Simulation summary

| compound | symmetry | system | method | remark | Fermi contact term of the ¹⁸¹Ta hyperfine coupling [MHz] |
|---|---|---|---|---|---|
| HfZrO₄ | Pc | aluminum–tantalum complex (Al_Zr–Ta_Hf), polar orthorhombic phase, Hf and Zr in alternate (001) planes, charge +1, spin 1/2, about C1 symmetry, nucleus: Ta with 7 O at 1.93 to 2.22 Å, part of the defect, 3.25 Å from the atom with the most spin | DFT-HSE06 | transition-metal guests' couplings missed their lab check; a lower, rearranged state exists; the PAW potential made test molecules' isotropic parts too large; the isotropic part lacks core polarization; in a test radical the isotropic part was over 25% off the all-electron value | -4.70 |
| rutile SnO2 | P42/mnm | Al on Sn's site next to Ta on Sn's site, charge +1, spin 1/2, about Cs symmetry, nucleus: Ta with 6 O at 1.92 to 2.06 Å, part of the defect, 4.7 Å from the atom with the most spin | DD-PBE0 on HSE06 geometries | transition-metal guests' couplings missed their lab check; the PAW potential made test molecules' isotropic parts too large; the isotropic part lacks core polarization | -0.39 |
| m-HfO₂ | - | indium–tantalum complex (In_Hf–Ta_Hf), charge +1, spin 1/2, about C1 symmetry, nucleus: Ta with 7 O at 1.93 to 2.25 Å, part of the defect, 3.71 Å from the atom with the most spin | DD-PBE0 on HSE06 geometries | transition-metal guests' couplings missed their lab check; the PAW potential made test molecules' isotropic parts too large; the isotropic part lacks core polarization | -2.12 |